DFT results

Task: estimate the PBEsol result for the (001) surface of tetragonal BaO2 (space group I4/mmm) (6.8 Å film).
Answer: E$_{vac}$ − E$_{VBM}$ 4.4 eV

Q: What does LDA give for the (010) surface of monoclinic NaOH (space group P21/m) (5.1 Å film)?
A: The E$_{vac}$ − E$_{VBM}$ is 4.5 eV.

Q: What does PBE+D3(BJ) give for a free-standing 2D crystal of rhombohedral Bi$_2$Te$_2$S (space group R3m) (2-layer slab) (remark: doubtful)?
A: The E$_{vac}$ − E$_{VBM}$ is 4.7 eV.

Q: What does HSE06@PBE give for the (010) surface of orthorhombic ordered Mg$_{0.5}$Zn$_{0.5}$O (space group Pmmn) (t$_{film}$ = 4.2 Å)?
A: The E$_{vac}$ − E$_{VBM}$ is 6.6 eV.

Q: What does PBE give for the (001) surface of AlTaO4 (space group C2/m) (18.5 Å film)?
A: The E$_{vac}$ − E$_{VBM}$ is 6.8 eV.

Task: estimate the LDA result for the (11$\bar{2}$0) surface of trigonal SrMg$_2$N$_2$ (space group P$\bar{3}$m1) (t$_{film}$ = 7.3 Å).
Answer: E$_{vac}$ − E$_{VBM}$ 3.6 eV

Q: What does LDA give for the (11$\bar{2}$0) surface of trigonal ordered Hg$_{0.5}$Zn$_{0.5}$S (space group P3m1) (t$_{film}$ = 5.9 Å)?
A: The E$_{vac}$ − E$_{VBM}$ is 6.0 eV.

Task: estimate the PBE result for the (100) surface of HfTiO4 (space group P-421m) (4.8 Å film).
Answer: E$_{vac}$ − E$_{VBM}$ 7.8 eV

Q: What does HSE06@PBE give for the (11$\bar{2}$0) surface of ferroelectric lithium metaniobate (space group R3c) (t$_{film}$ = 10.3 Å)?
A: The E$_{vac}$ − E$_{VBM}$ is 8.1 eV.

Task: estimate the PBEsol result for the (001) surface of rock-salt sodium bromide (t$_{film}$ = 11.8 Å).
Answer: E$_{vac}$ − E$_{VBM}$ 6.4 eV

Q: What does r2SCAN give for the (100) surface of TiS2 (space group Pca21) (12.2 Å film)?
A: The E$_{vac}$ − E$_{VBM}$ is 4.8 eV.

Q: What does PBEsol give for the (001) surface of tetragonal In$_2$MoO$_6$ (space group P4$_2$/mnm) (t$_{film}$ = 19.3 Å)?
A: The E$_{vac}$ − E$_{VBM}$ is 4.5 eV.

Task: estimate the HSE06 result for a free-standing 2D crystal of γ-indium(II) selenide (2-layer slab).
Answer: E$_{vac}$ − E$_{VBM}$ 6.0 eV

Task: estimate the AM05 result for the (010) surface of monoclinic MgCd$_2$HgSe$_4$ (space group Cm) (t$_{film}$ = 10.7 Å).
Answer: E$_{vac}$ − E$_{VBM}$ 5.8 eV

Task: estimate the r2SCAN+rVV10 result for a free-standing 2D crystal of 3R-MoSSe (space group R3m) (1-layer) (remark: doubtful).
Answer: E$_{vac}$ − E$_{VBM}$ 6.2 eV

Task: estimate the r2SCAN result for a neutral Se monovacancy (next to 1 Ga and 2 In) in a sheet of ordered In$_{0.5}$Ga$_{0.5}$Se (48-atom supercell) (remark: doubtful).
Answer: E$_{vac}$ − E$_{VBM}$ 5.5 eV

Q: What does HSE06@PBE give for the (100) surface of orthorhombic IrSbTe (space group Pca2$_1$) (t$_{film}$ = 12.8 Å)?
A: The E$_{vac}$ − E$_{VBM}$ is 5.1 eV.

Task: estimate the PBE result for the (001) surface of rock-salt lithium fluoride (t$_{film}$ = 9.8 Å).
Answer: E$_{vac}$ − E$_{VBM}$ 7.6 eV
Experiment gives LiF (Fm-3m) an ionisation energy of 12 eV (photoemission threshold, Eg + Ea).

Task: estimate the PBEsol result for the (11$\bar{2}$0) surface of trigonal InGaPSb (space group P3m1) (t$_{film}$ = 8.4 Å).
Answer: E$_{vac}$ − E$_{VBM}$ 5.0 eV

Task: estimate the PBEsol result for the (010) surface of monoclinic BaSbCl (space group Cc) (t$_{film}$ = 5.3 Å) (remark: doubtful: the cells may differ in a second way, such as a distortion that only some of them made, so their differences needn't come from the stated change).
Answer: E$_{vac}$ − E$_{VBM}$ 4.1 eV

Q: What does AM05 give for the (001) surface of rock-salt RbF (space group Fm-3m) (11.5 Å film)?
A: The E$_{vac}$ − E$_{VBM}$ is 5.3 eV.

Q: What does PBE+D4 give for the (100) surface of gamma-phosphorus(V) nitride (t$_{film}$ = 5.2 Å)?
A: The E$_{vac}$ − E$_{VBM}$ is 6.9 eV.

Q: What does LDA give for the (100) surface of tetragonal lithium tetrathiophosphate (space group I$\bar{4}$2m) (t$_{film}$ = 8.4 Å)?
A: The E$_{vac}$ − E$_{VBM}$ is 5.6 eV.

Q: What does PBE give for the (11$\bar{2}$0) surface of trigonal B$_2$NP (space group P3m1) (t$_{film}$ = 7.2 Å)?
A: The E$_{vac}$ − E$_{VBM}$ is 4.9 eV.

Task: estimate the PBEsol+D3 result for a sheet of epsilon-GaTe (space group P-6m2) (1 layer).
Answer: E$_{vac}$ − E$_{VBM}$ 5.3 eV
Measurements on GaTe (C2/m) find an ionisation energy of 4.95 eV.

Task: estimate the r2SCAN result for the (100) surface of tetragonal MgTaNbO$_6$ (space group P$\bar{4}$2$_1$m) (t$_{film}$ = 9.5 Å).
Answer: E$_{vac}$ − E$_{VBM}$ 8.3 eV

Q: What does HSE06@PBE give for the (11$\bar{2}$0) surface of wurtzite cadmium(II) telluride (t$_{film}$ = 9.2 Å)?
A: The E$_{vac}$ − E$_{VBM}$ is 5.8 eV.
Experimentally, CdTe (F-43m) has an ionisation energy of 5.72 eV.

Task: estimate the PBE0@PBE result for the (110) surface of rock-salt barium monosulfide (t$_{film}$ = 17.8 Å).
Answer: E$_{vac}$ − E$_{VBM}$ 4.9 eV
When BaS (cubic, Fm-3m) is measured, the ionisation energy is 4.9 eV (298 K, photoelectric threshold).

Q: What does LDA give for the (110) surface of 3C-carborundum (space group F$\bar{4}$3m) (4.6 Å thick hydrogen-passivated film)?
A: The E$_{vac}$ − E$_{VBM}$ is 5.4 eV.

Task: estimate the PBEsol result for a thin (010)-oriented layer of ordered Hf$_{0.5}$Zr$_{0.5}$O$_2$ (≈10-Å-thick layer with the outermost O substituted by S, indices in the ordered crystal's lattice basis).
Answer: E$_{vac}$ − E$_{VBM}$ 7.0 eV

Q: What does rev-vdW-DF2 give for the (100) surface of t-hafnium(IV) oxide (t$_{film}$ = 10.8 Å)?
A: The E$_{vac}$ − E$_{VBM}$ is 6.0 eV.

Task: estimate the PBEsol+D3(BJ) result for a free-standing 2D crystal of monoclinic ordered Mg$_{0.5}$Hg$_{0.5}$I$_2$ (space group P2$_1$/m) (1-layer).
Answer: E$_{vac}$ − E$_{VBM}$ 6.2 eV